First-principles data

Formula; Case; Functional; Remark; log10(equilibrium coverage) of the molecularly adsorbed species at 250 °C, as a fraction of sites and with reactions neglected
a-HfO2 with an OH site density of 6.7 sites/nm²; "tetrakis(dimethylamido)hafnium adsorbed on a full inhibitor layer of butyltrihydroxysilane (bound by Si(nBu)(OH)3 + OH* → SiC4H11O3* + H2O; 4.2 per nm²), less one molecule per cell,, 1.19 nm² cell, gas at 10 Pa"; transition-state theory on ωB97M-V//r2SCAN+rVV10; "not checked against measurements; one patch of a glass that a learned potential made; the reference layer relaxed to a lower form; with estimated vibrations"; -6.0